Simulation summary

Compound  System  Method  Remark  ¹⁷O quadrupole coupling constant (C_Q) [MHz]
a-Ga-Zn-O (cation ratio Ga:Zn = 5:1)  O atom (bonded to 3 Ga; 3.70 Å from the defect) at an O vacancy (charge 0; the missing O was bonded to 3 Ga; nearest metals Ga at 1.2 Å, Ga at 1.7 Å, Ga at 2.6 Å, Ga at 3.1 Å and Ga at 3.1 Å)  HSE06 on r²SCAN geometries  such values missed their lab check; a learned potential made the glass; includes a lasting rearrangement of the glass  4.52
a-In-Zn-O (cation ratio In:Zn = 1:3)  O atom (bonded to 3 In and 1 Zn; 3.77 Å from the defect) at an O vacancy with one H 3.4 Å away (charge -1; as H on metal; the missing O was bonded to 3 In and 1 Zn; the metals nearest to the vacant site are In at 1.7 Å, Zn at 2.0 Å, Zn at 2.2 Å, Zn at 2.7 Å and Zn at 3.0 Å)  LAK on r²SCAN geometries  such values missed their lab check; a learned potential made the glass; it may ionize in a larger cell; metals trap two of the electrons, and in HSE06 such forms are almost never as stable as charge +1; the sign means little, as η is near 1  -3.68